{"compound": "gaseous TiCp(OMe)3", "system": "name: (cyclopentadienyl)trimethoxotitanium", "method": "binary-encounter-Bethe (BEB) theory on Hartree-Fock orbitals with an ωB97M-V threshold", "remark": "not checked against measurements; Hartree-Fock's electronic state may differ from DFT's", "electron-impact TICS at 10 eV [Å²]": 0.290, "electron-impact TICS at 12 eV [Å²]": 1.02, "electron-impact TICS at 15 eV [Å²]": 2.99, "electron-impact TICS at 20 eV [Å²]": 7.90, "electron-impact TICS at 30 eV [Å²]": 16.1, "electron-impact TICS at 50 eV [Å²]": 23.7}
{"compound": "methylated amorphous SiO2 (a model of SiOCH), with 2.8 Si-CH3 and 1.4 OH per nm²", "system": "reaction O-H* + BCl3 → O-BCl2* + HCl, 1.45 nm² cell", "method": "ωB97M-V//r²SCAN+rVV10", "remark": "r2SCAN+rVV10 missed its lab check on barriers; one patch of a glass that a learned potential made; the slab may have a lower form", "transition-state energy relative to the adsorbed state [eV]": 0.77, "transition-state energy referenced to the reactants at infinite separation [eV]": 0.23}
{"compound": "amorphous In-Ga-Zn oxide (In:Ga:Zn = 5:1:6)", "system": "Zn atom (bonded to 4 O; 3.00 Å from the defect) at interstitial H (charge +1; as a hydroxyl; nearest metals Zn at 2.2 Å, Zn at 2.3 Å, Zn at 2.4 Å, In at 2.8 Å and In at 2.9 Å)", "method": "r²SCAN", "remark": "not checked against measurements; a learned potential made the glass; without the cell's charged background, about 0.2 eV higher per unit of positive charge; with the core hole its sign may differ", "ΔEB(Zn 1s, initial state) with respect to the pristine-film Zn average [eV]": 0.19, "defect-induced initial-state shift in the Zn 1s binding energy of the same atom [eV]": 0.20}
{"compound": "gaseous AgCl(PH3)", "system": "name: chloro(phosphine)silver", "method": "ωB97X-D3(BJ)", "zero-point vibrational energy (ZPVE) [eV]": 0.776, "lowest harmonic wavenumber ν̃_min [cm-1]": 76, "maximum harmonic vibrational wavenumber [cm-1]": 2530}